Computed values

Calculations on ordered In$_{0.25}$Al$_{0.25}$Ga$_{0.5}$P (space group Pmm2, orthorhombic) with PET-MAD-S 1.6+D3(BJ) (machine-learned potential) yield an average volume per atom of 21.3 Å^3/atom.
With PBEsol, we obtain for AlAuZr (space group F-43m, cubic) a wavenumber of the lowest-lying optical phonon at the Brillouin zone centre (negative if imaginary) of 194.6 cm⁻¹.
Calculations on A15 Cr$_3$Si with SOGGA yield a wavenumber of the lowest-lying optical phonon at the Brillouin zone centre (negative if imaginary) of 223.2 cm⁻¹.
With r2SCAN, we obtain for Y$_2$Se$_3$ (space group C2/m, monoclinic) ((001) in-plane biaxial strain of +3%) a wavenumber of the lowest-lying optical phonon at the Brillouin zone centre (negative if imaginary) of 69.99 cm⁻¹.
With GFN1-xTB (tight binding), we obtain for B$_4$N$_2$AsP (space group Pm, monoclinic) an average volume per atom of 9.2 Å^3/atom.
With PET-OMat-S (machine-learned potential), we obtain for SnRuZr (space group P-62m, hexagonal) a Hill-averaged shear modulus G$_H$ of 60.13 GPa, a VRH-averaged elastic modulus E of 158.8 GPa, a C11 of 228.5 GPa, a C12 of 112.4 GPa, a C13 of 121.6 GPa and a C33 of 170.7 GPa.
Calculations on GaZn$_2$NO$_2$ (space group Cmc2$_1$, orthorhombic) with PBEsol (remark: doubtful) yield a static k value of 10.6.
With r2SCAN, we obtain for CsNaOsO4 (space group I-4) (remark: without LO-TO splitting) a highest Γ-point phonon frequency of 899 cm⁻¹.
With PBEsol, we obtain for NiAuBaAs$_2$ (space group I-4m2, tetragonal) (remark: without LO-TO splitting) a highest Γ-point phonon frequency of 204 cm⁻¹.
Calculations on CrMo$_3$ (space group Immm, orthorhombic) with r2SCAN yield an average volume per atom of 14.7 Å^3/atom.
With r2SCAN, we obtain for Ru$_3$As$_{10}$P$_2$ (space group P-1, triclinic) an average volume per atom of 18.5 Å^3/atom.
Calculations on ordered Mg$_{0.5}$Zn$_{1.5}$Cu (space group P6/mmm, hexagonal) with PBEsol yield a density of states within about 0.2 eV of the Fermi energy of 0.271 states/eV per atom, a ħω_p (directional average) of 6.765 eV, a ħω_p,ab of 6.115 eV, a c-axis unscreened plasma energy of 7.905 eV, a direction-averaged ρλ of 11.09 10⁻¹⁶ Ω m² and a ρ$_{0λ}$ within the basal plane of 12.91 10⁻¹⁶ Ω m².
Calculations on Ag$_5$Hf (space group P4/mmm, tetragonal) with r2SCAN (remark: without LO-TO splitting) yield a highest Γ-point phonon frequency of 162 cm⁻¹.
Calculations on NaSe (space group P-1) with PET-OMat-S+D3(BJ) (machine-learned potential) yield an average volume per atom of 26.2 Å^3/atom.
With HSE06+BSE, we obtain for ordered BaHf$_{0.5}$Zr$_{0.5}$O$_3$ (space group Fm-3m, cubic) an index of refraction at 589 nm (excitons included) of 2.216.
With PBEsol, we obtain for Al$_2$PtBa$_2$ (space group R-3m, rhombohedral) a density of states within about 0.2 eV of the Fermi energy of 1.011 states/eV per atom, a C11 of 86.87 GPa, a C12 of 33.42 GPa, a C13 of 3.68 GPa, a C33 of 28.71 GPa and a C44 of -7.49 GPa.
With AM05, we obtain for Cu$_3$Se$_2$ (space group R32, rhombohedral) a density of states within about 0.4 eV of the Fermi energy of 0.670 states/eV per atom.
Calculations on GaInZnTe$_2$Se$_2$ (space group C2, monoclinic) with r2SCAN yield a m$_h$* (harmonic average over directions) of 0.244 m_0, a highest zone-center phonon frequency of the computed cell of 224.4 cm⁻¹ and a formation energy referenced to the C2 phases of ZnIn$_2$Te$_2$Se$_2$ and ZnGa$_2$Te$_2$Se$_2$ of 8.334 meV per atom.
With r2SCAN, we obtain for CsRbLi2Zn2O4 (space group C222) (+2% uniaxial strain along [001]) a unit-cell edge length a of 4.971 Å, a lattice constant b of 11.69 Å, a length of lattice vector c of 5.089 Å, a density of 4.794 g/cc, a mean NN distance of 2.236 Å and a minimum first-shell distance around Cs of 3.202 Å.
With vdW-DF, we obtain for Pd2Tl3 (space group P-3m1) (-2.4% biaxial strain in the (10-10) plane) a density of states within about 0.2 eV of the Fermi energy of 0.359 states/eV per atom, an E$_{strained}$ − E$_{unstrained}$ of 5.137 meV per atom and an average in-plane stress (tensile positive) of -1.407 GPa.
With HSE06, we obtain for NaAsCO (space group R-3, rhombohedral) a calculated E$_{gap}$ of 2.47 eV.
With PBEsol, we obtain for Nb$_2$Ta$_2$Zr (space group C2/m, monoclinic) a B$_0$ of 164 GPa.
With MN15-L, we obtain for Cs$_3$SO$_4$H (space group P-43m, cubic) a conduction-band effective mass of 0.59 m_0.
With r2SCAN, we obtain for ordered Na$_{0.5}$Rb$_{0.5}$Te$_{0.5}$Se$_{0.5}$ (space group P3m1, trigonal) an average volume per atom of 38.4 Å^3/atom.
Calculations on Sc$_3$Rb$_3$TeSe$_5$ (space group Cm, monoclinic) with r2SCAN yield a m$_h$* (harmonic average over directions) of 0.414 m_0, a highest zone-center phonon frequency of the computed cell of 267.8 cm⁻¹ and a formation energy referenced to the R-3m phases of RbScTe$_2$ and RbScSe$_2$ of 10.69 meV per atom.
Calculations on PtLaMgGe$_2$ (space group I-4m2, tetragonal) with PBEsol yield an average volume per atom of 19.6 Å^3/atom.
Calculations on ordered ZrTiAs$_{0.5}$Sb$_{0.5}$ (space group I4mm, tetragonal) with PBEsol yield a C33 of 241.4 GPa, a C44 of 57.02 GPa, a Poisson's ratio (Voigt–Reuss–Hill average) of 0.298, a longitudinal sound velocity v$_l$ (polycrystalline) of 5.594 km/s, a polycrystalline transverse sound velocity of 3.001 km/s and a Θ$_D$ (elastic) of 376.7 K.
Calculations on MnBaGe (space group P4/nmm, tetragonal) (-3% (100) biaxial strain, out-of-plane dimension fixed) with PBEsol (remark: doubtful: this method may have relaxed the cell to another structure than the given one; without LO-TO splitting) yield a highest Γ-point phonon frequency of 284 cm⁻¹.
Calculations on Ga3Al2N2Sb3 (space group R3m) with PBEsol yield an average volume per atom of 21.1 Å^3/atom.
Calculations on ordered Ga$_{1.5}$Al$_{0.5}$Se$_{0.5}$Te$_{0.5}$S$_2$ (space group Cm, monoclinic) with vdW-DF2 (remark: doubtful: it includes the strain energy of another functional's geometry) yield a formation energy referenced to the Cm phases of Ga$_3$AlSeTe$_5$ and Ga$_3$AlSeS$_5$ of 39.59 meV per atom.
With PET-MAD-S 1.6 (machine-learned potential), we obtain for CdBe$_3$Te$_4$ (space group P-43m, cubic) an average volume per atom of 25.6 Å^3/atom.
Calculations on CuSrSF (space group P4/nmm, tetragonal) with PET-OMAD-S (machine-learned potential) (remark: without LO-TO splitting) yield a highest Γ-point phonon frequency of 321 cm⁻¹.